Computed values

When B2 RbI is calculated with PBE, the calculated density is 3.899 g/cm^3, the mean NN distance is 3.888 Å, the a is 4.489 Å and the average distance from the Rb site to its 8 nearest neighbors is 3.888 Å. When RbI (cubic, Fm-3m) is measured, the density is 3.551 g/cm³ (single crystal, 300 K).
When monoclinic HfVO4 (No. 7) is calculated with PBEsol, the calculated density is 7.830 g/cm^3, the mean NN distance is 1.897 Å, the a is 4.885 Å, the unit cell dimension b is 4.851 Å, the lattice parameter c is 5.287 Å and the conventional unit cell angle β is 96.50 °.
We ran PBEsol on tetragonal MgCu4O5 (No. 82) and found that its calculated density is 5.297 g/cm^3, its mean NN distance is 1.928 Å, its a is 7.222 Å, its lattice parameter c is 4.310 Å and its average distance from the Cu site to its 4 nearest neighbors is 1.933 Å.
We ran PBEsol on trigonal LaIn2N3 (No. 164) (ordering with P-3m1 symmetry, 17% of pairs unlike) and found that its calculated density is 7.948 g/cm^3, its mean NN distance is 2.413 Å, its a is 3.453 Å and its lattice parameter c is 16.62 Å.